trigonal In3GaN2As2 (P3m1, no. 156) by HSE => computed electronic band gap 0.00 eV
Cs2LiBiBr6 (Fm-3m) by HSE => computed electronic band gap 3.74 eV